{"formula": "AgGaSeSO₈", "sg": "#8", "xc": "TASK", "remark": "doubtful", "harmonic mean of the directional hole effective masses [mₑ]": 4.641}
{"formula": "AlSiO3", "sg": "P-31m", "xc": "DFT-PBEsol", "harmonic mean of the directional hole effective masses [mₑ]": 0.822}
{"formula": "ordered In₀.₄Al₀.₆As₀.₈Sb₀.₂", "sg": "#44", "xc": "DFT-PBEsol", "harmonic mean of the directional hole effective masses [mₑ]": 0.128}
{"formula": "RbCdInIBr₅", "sg": "#1", "xc": "DFT-HSE06", "remark": "doubtful", "harmonic mean of the directional hole effective masses [mₑ]": 2.725}
{"formula": "CaTlBr₃", "sg": "#11", "xc": "rVV10", "harmonic mean of the directional hole effective masses [mₑ]": 0.859}
{"formula": "CaCdOS", "sg": "#25", "xc": "DFT-r2SCAN", "remark": "doubtful", "harmonic mean of the directional hole effective masses [mₑ]": 0.758}
{"formula": "PtTeCl₂", "sg": "#2", "case": "two-dimensional (2D) nanosheet, 4L", "xc": "rVV10", "remark": "doubtful", "harmonic mean of the directional hole effective masses [mₑ]": 1.773}
{"formula": "B5P2AsBi2", "sg": "P1", "xc": "HSE03", "harmonic mean of the directional hole effective masses [mₑ]": 0.350, "polycrystalline shear modulus in the Voigt-Reuss-Hill approximation [GPa]": 116.5, "modulus of elasticity (Hill average) [GPa]": 268.2, "highest zone-center phonon frequency of the computed cell [cm⁻¹]": 758.9, "Poisson's ratio (Hill)": 0.151, "polycrystalline longitudinal sound velocity [km s⁻¹]": 6.467}
{"formula": "NaAg₄Cl₅", "sg": "#139", "xc": "mTASK", "harmonic mean of the directional hole effective masses [mₑ]": 0.830}
{"formula": "K2Ir2Te3Se", "sg": "Cm", "xc": "HLE17", "remark": "doubtful", "harmonic mean of the directional hole effective masses [mₑ]": 1.376}
{"formula": "InGa4AlSb6", "sg": "Cm", "xc": "DFT-r2SCAN", "harmonic mean of the directional hole effective masses [mₑ]": 0.096}
{"formula": "ordered Ge₀.₅Si₀.₅O₂", "sg": "#7", "xc": "LAK", "remark": "doubtful", "harmonic mean of the directional hole effective masses [mₑ]": 3.636}